| Compound | Symmetry | System | Method | Work function φ [eV] |
|---|---|---|---|---|
| CoPdCuSn | P3m1 | (11-20) surface, 3.9 Å film | r²SCAN | 4.26 |
| TiV2Ru | F-43m | (110) surface, 8.5 Å film | DFT-LDA | 4.27 |
| monoclinic Mg2La3In4 (001) surface | C2/m, #12 | 17.2 Å film | HSE | 3.30 |
| Fe3Ni8 | C2/m | (001) surface, 8.6 Å film | HSE12s | 3.85 |